Computed values

Crystal & Case & Theory & Remark & Initial-state oxygen 1s core-electron binding energy minus its mean value in the film without defects [eV] & Initial-state O 1s core-level shift (CLS) from the same atom's binding energy in the pristine structure [eV] \\
\hline
amorphous InGaZnO4 of low density (5.53 g/cm³) & O atom (bonded to 1 In, 1 Ga and 1 Zn; 3.20 Å from the defect) at an O vacancy holding one H (charge +1; as H on metal; the missing O was bonded to 1 In, 1 Ga and 1 Zn; nearest metals Zn at 1.9 Å, In at 2.1 Å, Ga at 2.7 Å, Zn at 3.4 Å and Zn at 3.4 Å) & DFT (r2SCAN) & not checked against measurements; a learned potential made the glass; includes a lasting rearrangement of the glass; without the cell's charged background, about 0.2 eV higher per unit of positive charge; with the core hole its sign may differ & 0.04 & 0.12 \\